Computed values

* orthorhombic ordered KBeAs0.25P0.75 in Imm2: HSE12 calculated band gap 1.9 eV
* tetragonal ordered Zr0.5Ti0.5ZnCuIn in P-4m2: PBEsol elastic constant C33 151.0 GPa, elastic constant C44 60.07 GPa, Poisson's ratio (Hill average) 0.340, longitudinal speed of sound in a polycrystal 4.633 km/s, transverse speed of sound in a polycrystal 2.280 km/s, elastic Debye temperature 302.1 K
* orthorhombic SrPbHf2O6 in Imm2: r²SCAN electron effective mass 0.47 electron masses
* cubic Cs2S in Fm-3m: CAM-B3LYP calculated band gap 5.4 eV
* tetragonal ZnTiN2 in I-42d: HSE06 calculated band gap 2.7 eV
* tetragonal Ta4CoSi in I422, +0.8% uniaxial strain parallel to [110]: HSE06 density of states within about 0.2 eV of the Fermi level 0.720 states/eV per atom, energy relative to the unstrained cell 1.049 meV/atom, uniaxial stress, positive in tension 2.555 GPa
* Hf2GeSiO8 in Cmm2, on the lattice of Hf2SnSiO8: HSE06 calculated band gap 4.2 eV
* TaMoW6 in P4/mmm: PBEsol volume 16 Å³ per atom
* tetragonal Ba2MnO2Cl2 in I4/mmm: LDA (remark: not the ground state) density of states within about 0.2 eV of the Fermi level 0.302 states/eV per atom, spin polarisation near the Fermi level -76.25 %, largest spin moment on one atom 4.228 μB
* rhombohedral ordered Al1.5In0.5S3 in R3: r²SCAN+rVV10+SOC formation energy -1.2 eV per atom
* tetragonal SrIrPdGa2 in I-4m2: SOGGA density of states within about 0.2 eV of the Fermi level 0.451 states/eV per atom
* trigonal ZrSiC2 in P3m1, under biaxial strain of -2.4% in the (0001) plane: AM05 volume 13 Å³ per atom
* tetragonal LaSc2RhZn2 in I4mm: HISS+SOC volume 21 Å³ per atom
* hexagonal BaHOI in P6_3mc: PBEsol static dielectric constant 8
* monoclinic BiSbAlS4Br in Cm, under biaxial strain of -0.8% in the (001) plane: r²SCAN+D3(BJ) volume 23 Å³ per atom
* CV2 in P-3m1, +1.2% uniaxial strain along [11-20]: HSE06 (remark: doubtful: the cells may differ in a second way, such as a distortion that only some of them made, so their differences needn't come from the stated change; without LO-TO splitting) highest zone-center phonon 751 cm⁻¹